Simulation summary

At the DFT (PBEsol) level, the band of the bend of OH bonded to Al (the lower in wavenumber of 2 such; one mode per cell) at the reacting site after the step O-H* + HfCl4 → O-HfCl3* + HCl on hydroxylated α-Al₂O₃(11̄02) surface with 4.1 terminal and 4.1 bridging OH groups per nm² (supercell cross-section 1.2 nm²) (remark: not checked against measurements; the product may have lower forms) shows an IR intensity per cell with the field normal to the surface of 1.7 km/mol. According to DFT (PBEsol), the band of the Si-O stretch of OH bonded to Si (mixed with the bend of OH bonded to Si; motion of the slab's own bonds; the lower in wavenumber of 2 such; one mode per cell) at the reacting site after the step O-HfCl3* + iPrOH → O-HfCl2(OiPr)* + HCl (earlier: HfCl4 binds at O-H and loses Cl as HCl) on (101) surface of α-cristobalite SiO₂ with 4.9 Q³ silanols/nm² (supercell cross-section 1.6 nm²) (remark: not checked against measurements; another conformer than in r2SCAN+rVV10; the product may have lower forms; rough, from few k-points) has an IR intensity per cell summed over both in-plane directions of 180 km/mol. At the r²SCAN+rVV10 level, the band of the bend of OH bonded to two Hf (mixed with the antisymmetric Hf-O stretch of O bonded to three Hf; the 3rd highest in wavenumber of 4 such; one mode per cell) at the reacting site after the step O-HfCl3* + H2O → O-HfCl2(OH)* + HCl (earlier: HfCl4 binds at O-H and loses Cl as HCl) on hydroxylated monoclinic HfO₂(1̄11) slab carrying 2.3 bridging and 2.3 terminal OH groups per square nanometer (supercell cross-section 1.3 nm²) (remark: not checked against measurements; the product may have lower forms) shows an IR intensity per cell with the field normal to the surface of 0.0 km/mol. At the DFT (PBEsol) level, the band of the antisymmetric deformation of CH3 bonded to N (the higher in wavenumber of 2 such; 2 modes per cell) at the reacting site before the step NMe2* + H* → HNMe2 (earlier: HNMe2 dissociates at a bond to H) on bare (111)-oriented Ir (supercell cross-section 1.0 nm²) (remark: not checked against measurements) shows an IR intensity per cell with the field normal to the surface of 3.8 km/mol.